Computed values

Crystal	Space group	System	Functional	Remark	Result
tetragonal GaSn	I-4m2	-	r²SCAN	without LO-TO splitting	ω$_{max}$(Γ) 143 1/cm
rhombohedral LaSm	R-3m	-0.75% axial strain in the [1-100] direction	PET-OMat-S (machine-learned potential)	-	mean atomic volume 35 A^3/atom